Within PBEsol, orthorhombic Fe6Pt5Ni in Immm (biaxially strained by +2% in the (100) plane) is found to have a net spin moment of 1.60 μB per atom.
HfZr3Co4Pt4In4 in P-43m (spins parallel) was studied in HSE06, where its net spin moment equals 0.50 μB per atom.
Within BEEF-vdW, trigonal Sn3VSe3Te5 in P3m1 is found to have a net spin moment of 0.15 μB per atom.
Within optB86b-vdW, Fe4Cd3Ge in P4/mmm is found to have a net spin moment of 0.88 μB per atom.